DFT results

When an O atom (neighbours Ga at 1.99 Å (which has 5 O), In at 2.06 Å (4 O), In at 2.07 Å (5 O); 3.16 Å from the defect) at an O vacancy (charge 0; the missing O was bonded to 2 In, 1 Ga and 1 Zn; nearest metals Zn at 1.8 Å, In at 1.9 Å, In at 2.7 Å, Ga at 3.3 Å and Ga at 3.5 Å) in a-InGaZnO4 (cooling rate 270 K/ps) is calculated with LAK with a full core hole on r2SCAN geometries (remark: such values missed their lab check; a learned potential made the glass; includes a lasting rearrangement of the glass), the shift of the onset of the O K-edge absorption (relative to the same atom without the defect) is -0.58 eV and the shift of the centroid of the O K-edge absorption (relative to the same atom without the defect) is 0.15 eV.
When Cu on Ga's site in wurtzite GaN (P63mc) (charge -2, atom: Cu with 4 N at 2.03 to 2.08 Å, part of the defect) is calculated with r2SCAN ΔSCF (remark: such values missed their lab check, which had only other elements), the core-level Cu 2p binding-energy shift (relative to interstitial Cu at charge +1) is -4.21 eV, the initial-state part of the Cu 2p shift (relative to interstitial Cu at charge +1) is -3.88 eV and the final-state (screening) part of the Cu 2p shift (relative to interstitial Cu at charge +1) is -0.33 eV.
We ran HSE on a near-interface O vacancy holding 2 H atoms at SiO2 on (11-20)-oriented 4H-SiC (0.6 Å into the amorphous SiO2 from interface 1) (remark: one site in one model; one charge is only metastable; the passivant doesn't stay bonded at the defect; this method missed its lab check) and found that its transition level above valence band of 4H-SiC (0/-1) is 4.26 eV and its transition level above valence band of 4H-SiC (0/-2) is 3.82 eV.
We ran optB86b-vdW on r2SCAN geometries on Ga_Si in IrSi (Pnma, No. 62) (remark: not checked against measurements) and found that its solution energy (against bulk Ga and bulk Si) is 0.80 eV.
We ran harmonic transition-state theory on RPBE//rev-vdW-DF2 on the reaction Al(C2H5)2* + ZrCpCl3* → Al(C2H5)2Cl* + ZrCpCl2* on Al-terminated D023-ZrAl3(110) (remark: a reactant or product has no intact minimum; further bonds break past the saddle) and found that its log10 of the backward rate constant in s⁻¹ (300 °C, per site at unit coverages) is 4.2.
We ran RPBE//rev-vdW-DF2 on the IrF2 adsorbate on Ir(100) (remark: the same calculation in rev-vdW-DF2 missed its lab check; some starts fell apart, so it may be short-lived) and found that its formation energy (against Ir(s), HF(g) and H2(g)) is 0.67 eV.
We ran HSE on Ti on In's site next to a vacancy of In in bixbyite In2O3 (Ia-3) (on the In site with 6 O neighbours at a mean 2.18 Å and the In site with 6 O neighbours at a mean 2.19 Å, net spin 2 μB at charge +2 and 1 μB at charge +1) (remark: the same atoms are lower as another defect; the host also self-traps holes; such energies were too low in their lab check) and found that its vertical photoionization energy (hole release from charge +2) is 1.63 eV.
We ran optB88-vdW//rev-vdW-DF2 on the reaction N2H4* → 2 NH2* on Rh(111) precovered with 3.0 PF3 per nm² (1.01 nm² cell) (remark: the same calculation in rev-vdW-DF2 missed its lab check on clean surfaces' barriers; any barrier to entering the layer is left out) and found that its energy of the transition state relative to the gas-phase reactant is -1.35 eV.
When the clean NiAl(110) surface with an adsorbed Mg_4 cluster (lowest flat-lying form) is calculated with r2SCAN+rVV10, the shortest Mg-Mg distance within the cluster is 3.11 Å, the shortest distance to a surface Ni atom is 2.54 Å, the net Bader charge on the cluster is 4.02 e, the net Hirshfeld spin moment on the cluster is 0.0 μB and the adhesion energy against the free cluster frozen in this shape (positive if bound) is 7.72 eV.
When SiMe3Cl adsorbed on chlorinated α-Al2O3(0001), with 5.1 terminal Cl and 5.1 bridging OH per nm² (coverage 0.73 per nm², intact) is calculated with ωB97M-V//r2SCAN+rVV10 (remark: not checked against measurements), the adsorption energy (negative if bound) is -0.45 eV.
We ran HSE on Cd_Si in 4H-SiC (4H polytype, charge -1, spin 1/2, on the hexagonal site of Si, about C1 symmetry, nucleus: C with 4 Si at 1.87 to 1.89 Å, 6.41 Å from the atom with the most spin) and found that its isotropic ¹³C hyperfine coupling a is 6.64 MHz, its axial ¹³C hyperfine coupling b (A∥ = a + 2b) is 5.63 MHz, its net spin on the atom (in its Voronoi cell) is 0.047 electrons, its net s spin on the atom (in its PAW sphere) is 0.002 electrons and its net p spin on the atom (in its PAW sphere) is 0.030 electrons.
We ran HSE06 ΔSCF on r2SCAN geometries on the Be_Al–Y_Al pair in w-AlN (charge -1, atom: N with 1 Be at 1.74 Å, 2 Al at 1.83 Å and 1 Y at 2.13 Å, 1.7 Å from the defect) (remark: such values missed their lab check) and found that its core-level N 1s binding-energy shift (relative to the perfect crystal) is -1.56 eV.
When the gas-phase protolysis WH2Cp2 + CH3CH2OH → WH2(CH3CH2O)Cp + CpH is calculated with PBE0-D3(BJ)//ωB97X-D3(BJ) (remark: the same calculation in ωB97M-V missed its lab check on activation energies; part of the path wasn't followed, so the barrier may be higher), the activation enthalpy at 298 K (from separated reactants, singlet path) is 135.0 kJ/mol.
When a non-defective Hf-O bond near the HfO2-on-Ge(001) interface (1.8 Å into the amorphous HfO2 from interface 1, the upper (001) face of Ge against HfO2, total charge 0, reaction: Hf-O + H2 → Hf-H + H-O) is calculated with r²SCAN (remark: one path at one site in one model; an end point may not be fully relaxed; not checked against measurements), the reaction energy (final less initial state) is 1.05 eV.
We ran r²SCAN on the nearest metal to an H on metal at an O vacancy holding two H (charge 0) in amorphous indium zinc oxide with an atomic In:Zn ratio of 1:2 (remark: such values missed their lab check; a learned potential made the glass; some sites include a lasting rearrangement of the glass) and found that its size of the quadrupole coupling C_Q of ⁶⁷Zn (mean over 13 sites where that is Zn) is 18.0 MHz, its size of the quadrupole coupling C_Q of ⁶⁷Zn (lowest of 13 sites where that is Zn) is 8.2 MHz, its size of the quadrupole coupling C_Q of ⁶⁷Zn (highest of 13 sites where that is Zn) is 29.1 MHz, its scatter (1σ) of the size of the quadrupole coupling C_Q of ⁶⁷Zn (over 13 sites where that is Zn) is 5.5 MHz, its size of the quadrupole coupling C_Q of ⁶⁷Zn (mean over the 9 sites where it's bonded to 3 O and 1 H) is 18.7 MHz and its size of the quadrupole coupling C_Q of ⁶⁷Zn (mean over the 3 sites where it's bonded to 4 O and 1 H) is 16.6 MHz.
When Et2Zn on the bare (100) face of ZrN (coverage 0.73 per nm², intact) is calculated with r2SCAN+rVV10, the deformation energy of the surface is 0.18 eV, the deformation energy of the adsorbate is 0.69 eV, the interaction energy of the deformed adsorbate and surface is -2.59 eV and the nonlocal dispersion term of the adsorption energy is -0.52 eV.
We ran DD-PBE0 on HSE06 geometries on Mg on Ti's site next to interstitial H in anatase TiO2 (I41/amd) (charge 0, spin 1/2, about Cs symmetry, nucleus: H with 1 O at 0.97 Å, part of the defect, 4.58 Å from the atom with the most spin) (remark: this charge is never the stable one) and found that its isotropic ¹H hyperfine coupling a is -0.01 MHz, its axial ¹H hyperfine coupling b (A∥ = a + 2b) is 0.70 MHz and its net spin on the atom (in its Voronoi cell) is 0.000 electrons.
We ran PBEsol with a finer k-mesh on r2SCAN+rVV10 geometries on a shorted metal-ferroelectric-metal structure of Pca2_1 HfO2(111) with Ru(0001) as top and bottom electrodes (6 cation planes thick, hcp Ru strained to fit the film, abrupt single-domain model, polarization counted from cubic fluorite, with 1 O removed for each outermost cation at its top interface, polarized away from the top interface) (remark: the same calculation in HSE06 missed its lab check) and found that its electron barrier (interface that the polarization points away from) is 1.63 eV, its electron barrier (interface that the polarization points toward) is 1.99 eV, its hole barrier (interface that the polarization points away from) is 2.75 eV and its hole barrier (interface that the polarization points toward) is 2.38 eV.
When an O vacancy near the interface of amorphous SiO2 on β-Ga2O3(010) (4.3 Å into the amorphous SiO2 from interface 1, at a site bonded to 2 Si) is calculated with HSE (remark: one site in one model; this method missed its lab check), the isotropic Si-29 hyperfine coupling of the atom with the most spin (charge state +1) is -267.3 MHz.
We ran DD-PBE0 on HSE06 geometries on the Ti_Hf–Zr_Hf pair in monoclinic HfO2 (charge -2, spin 1, about C1 symmetry, nucleus: Ti with 7 O at 2.14 to 2.34 Å, part of the defect and with the most spin) (remark: transition-metal guests' couplings missed their lab check; much of the isotropic part may be the PAW potential's error; the orbital term is left out, and may be large) and found that its isotropic ⁴⁷Ti hyperfine coupling a is 39.2 MHz.
When an ordered monolayer of the sulfonic acid C8H18O3S (R-SO3H → RSO3* + H*, R = octyl, H* on a surface anion) on bare tetragonal SrTiO3(001), TiO2-ended (2.2 molecules per nm², 2 per cell) is calculated with r2SCAN+rVV10 on rev-vdW-DF2 geometries (remark: this kind of calculation missed its lab check; such changes were mostly too negative), the change in work function on coating (the step in the vacuum level, with no band bending) is -0.01 eV.
When CH3N(CH3)CH2CHCH2 on the θ-CuAl2(101) surface terminated by Al and Cu is calculated with optB88-vdW//rev-vdW-DF2 (remark: the same calculation in rev-vdW-DF2 missed its lab check), the adsorption energy (negative if bound) is -1.50 eV and the formation energy (against CH4(g), NH3(g) and H2(g)) is 3.80 eV.
We ran r²SCAN on O vacancy near the amorphous La2O3/amorphous SiO2 interface (4.9 Å into the amorphous La2O3 from interface 1, at a site bonded to 4 La) (remark: one site in one model; the glass itself may hold the carrier; includes a wider rearrangement of the stack; not converged with the cell's size; the same calculation in HSE06 missed its lab check) and found that its transition level above valence band of amorphous La2O3 (+1/0) is 3.18 eV.
When the reaction Zr(CH3O)(MeCp)2(CH3)(g) + 2/3 Si3H8(g) → ZrSi2(s) + MeCpH(g) + cyclo[C(CH2)CHCHCHCH](g) + 1/2 C2H4(g) + HCHO(g) + 11/3 H2(g) (MeCpH: 1-methylcyclopentadiene) is calculated with optB88-vdW//rev-vdW-DF2 (remark: this method missed its lab check, putting depositions too far uphill), the electronic reaction energy is 4.46 eV, the reaction free energy with each gas at 1 bar (200 °C) is 0.64 eV, the reaction free energy with each gas at 1 bar (300 °C) is -0.04 eV and the reaction free energy with each gas at 1 bar (400 °C) is -0.72 eV.